Calculated properties

| crystal | case | method | remark | direct multiphonon hole capture cross-section at 300 K, charge state -2 [cm²] |
|---|---|---|---|---|
| wurtzite GaN | complex formed by a vacant Ga site and a Ge atom occupying a Ga lattice site, net spin 1 μB at charge -1 and 0 μB at charge -2 | HISS + one-dimensional multiphonon theory with HSE06 coupling | from an extrapolated curve; other routes probably dominate; such values missed their lab check badly, and real capture can be far faster | 6.8e-22 |